Computed values

With DFT (r2SCAN), we obtain for La₂YPd₉ in P4/mmm, #123 a plasma frequency of 3.97 eV, a rms Fermi velocity of 6.72 ×10⁵ m/s, a resistivity times mean free path of 21.9 ×10⁻¹⁶ Ω m², a lowest plasma frequency of 3.32 eV, a highest plasma frequency of 4.25 eV and a resistivity times mean free path along best axis of 19.0 ×10⁻¹⁶ Ω m².

With DFT (r2SCAN), we obtain for Heusler LaCu₂In a permittivity at 633 nm (ε1) of -12 and a permittivity at 633 nm (ε2) of 21.

With DFT (r2SCAN), we obtain for Zr₃Ti₂Co₃ in Cmcm, #63 a nearest neighbours (Ti–Co) of 2.31 Å and a nearest neighbours (Zr–Co) of 2.68 Å.

Calculations on Ta₂Nb₂C₃ in C2/m, #12 with DFT (r2SCAN) yield a states at Fermi level with spin-orbit coupling of 0.36 per eV per atom and a cohesive energy with spin-orbit coupling of 7.92 eV/atom.

Calculations on Rb₂Np(PO₄)₂ in P3̄, #147 with DFT (r2SCAN) yield a volume of 18.1 Å³/atom.

Calculations on Sc5TiCu6 in Immm with DFT (r2SCAN) yield a colour CIELAB (L*) of 69, a colour CIELAB (a*) of 7, a colour CIELAB (b*) of 7 and a colour CIELAB (C*) of 10.

With DFT (r2SCAN), we obtain for MnPd₅Au₂ in Pbam, #55 an electrons per atom (filled shells, Mn 3d) of 5.4, a band centre from the Fermi level (filled shells, Mn 3d) of -3.01 eV, an electrons per atom (filled shells, Pd 4d) of 9.4, a band centre from the Fermi level (filled shells, Pd 4d) of -2.29 eV, an electrons per atom (filled shells, Au 5d) of 9.7 and a band centre from the Fermi level (filled shells, Au 5d) of -4.25 eV.

Calculations on C₁₄H₁₉NO₂ in P2₁, #4 with r2SCAN+rVV10 yield an electron effective mass of 11.00 m_e.

Calculations on Ca₈Ir₂Ag in Cm, #8 with DFT (r2SCAN) yield a volume of 29.8 Å³/atom.

Calculations on Na2LiAg3Cl6 in C2/m with DFT (r2SCAN) yield an electron effective mass of 0.39 m_e.

Calculations on C10H9ClN2O6 in P-1 with r2SCAN+rVV10 yield an electron density of states mass of 14 m_e, an effective density of conduction states at 300 K of 1.3e+21 per cm³, a distance to the next conduction band of 0.00 eV, a hole mass of 5.3 m_e, a hole density of states mass of 7.1 m_e and an effective density of valence states at 300 K of 4.7e+20 per cm³.

Calculations on Rb2NaInSb2 in Ibam with hybrid DFT (HSE06) yield a calculated least direct gap of 1.35 eV, a calculated band gap with spin-orbit coupling of 1.15 eV and a calculated least direct gap with spin-orbit coupling of 1.18 eV.

Calculations on K₂Au(IO₃)₅ in Cmc2₁, #36 with r2SCAN shifted to the HSE06 gap yield an onset of direct absorption at 1 per μm of 3.44 eV, a calculated onset above band gap of 0.10 eV, an onset of direct absorption at 10 per μm of 3.49 eV, a direct absorption at 589 nm of 0.00 per μm and an efficiency of an ideal solar cell 0.5 μm thick by direct absorption of 1.5 %.

Calculations on La₂Mg₄RuIr in Amm2, #38 with DFT (r2SCAN) yield a volume of 23.1 Å³/atom.

Calculations on SrSe₂ in Pnma, #62 with r2SCAN+rVV10 yield a field gradient Vzz (Sr) of -1.81 ×10²¹ V/m², a field gradient's asymmetry (Sr) of 0.37, a quadrupole coupling size (Sr) of 13.3 MHz and a highest NQR line (Sr) of 2.20 MHz.

Calculations on V₂O₂(CN₂) in P3̄m1, #164 with DFT (r2SCAN) yield a nearest neighbours (C–N) of 1.22 Å and a nearest neighbours (V–O) of 1.97 Å.